DFT results

optB88-vdW//rev-vdW-DF2 run on SiF₂_ads on molybdenum (321) (remark: the same calculation in rev-vdW-DF2 missed its lab check) finished: adsorption energy (negative if bound) = -2.87 eV, formation energy (against HF(g), SiH4(g) and H2(g)) = -4.06 eV